Within DFT-HSE06, cubic perovskite KPaO3 is found to have a theoretical electronic band gap of 5.03 eV.